First-principles data

| compound | space group | system | functional | remark | smallest-magnitude principal value of the ²⁹Si hyperfine tensor [MHz] | ²⁹Si hyperfine parameter A2 (principal values ordered by magnitude) [MHz] | largest-magnitude principal value of the ²⁹Si hyperfine tensor [MHz] |
|---|---|---|---|---|---|---|---|
| diamond cubic Si | Fd-3m | Au on Si's site next to interstitial C, charge 0, spin 3/2, about Cs symmetry, nucleus: Si with 4 Si at 2.32 to 2.36 Å, 3.39 Å from the atom with the most spin, mean of 2 alike | hybrid DFT (HSE06) | a state with opposed spins is lower; the ground state is unsure; the isotropic part lacks core polarization | -10.0 | -10.3 | -20.0 |
| zinc-blende SiGe | F-43m | Cu_i, an ordered alloy, charge 0, spin 1/2, about Td symmetry, nucleus: Si with 4 Ge at 2.41 to 2.44 Å and 1 Cu at 2.45 Å, 2.45 Å from the atom with the most spin, mean of 4 alike | hybrid DFT (HSE06) | probably depends on the cell's size; the isotropic part lacks core polarization | -29.8 | -30.2 | -30.2 |
| 4H-SiC | - | F_i-O_i pair, 4H polytype, charge 0, spin 1/2, about Cs symmetry, nucleus: Si with 1 O at 1.75 Å, 1 F at 1.80 Å and 3 C at 1.89 Å, 2.72 Å from the atom with the most spin | hybrid DFT (HSE06) | this charge is never the stable one; the isotropic part lacks core polarization | -35.0 | -35.5 | -49.0 |
| α-quartz SiO2 | P3221 | vanadium (V, which isn't a vacancy) on Si's site, charge -1, spin 1, about C2 symmetry, nucleus: Si with 4 O at 1.61 to 1.62 Å, 4.39 Å from the atom with the most spin, mean of 2 alike | hybrid DFT (HSE06) | the isotropic part lacks core polarization | 0.00 | 0.03 | -0.54 |
| β-Si3N4 | - | P_Si, charge -2, spin 1/2, about C1 symmetry, nucleus: Si with 4 N at 1.73 to 1.74 Å, 5.55 Å from the atom with the most spin | hybrid DFT (HSE06) | this charge is never the stable one; the isotropic part lacks core polarization | -5.31 | -5.41 | -5.94 |
| zircon-type HfSiO4 | - | N_O-Vac_O pair, charge 0, spin 1/2, about Cs symmetry, nucleus: Si with 1 N at 1.63 Å and 2 O at 1.64 Å, with the most spin | hybrid DFT (HSE06) | this charge is never the stable one; the isotropic part lacks core polarization | -249 | -251 | -359 |
| Si2N2O | Cmc21 | Vac_Si, charge -1, spin 1/2, about C1 symmetry, nucleus: Si with 1 O at 1.63 Å and 3 N at 1.71 to 1.74 Å, 1.71 Å from the atom with the most spin, the higher in isotropic coupling's size of 2 such | hybrid DFT (HSE06) | this charge is never the stable one; the isotropic part lacks core polarization | 29.5 | 31.8 | 32.1 |